DFT results

solid Cr(C13H15)2 (C13H15 has SMILES CC(C)(C)[c-]1ccc2ccccc21), molecular crystal, sp. gr. P21/c, Z(primitive) = 2
functional: rev-vdW-DF2
average Cr–C bond length: 2.301 Å
shortest intermolecular C···H distance: 2.66 Å
minimum intermolecular H–H distance: 2.21 Å
minimum intermolecular C–C distance: 3.58 Å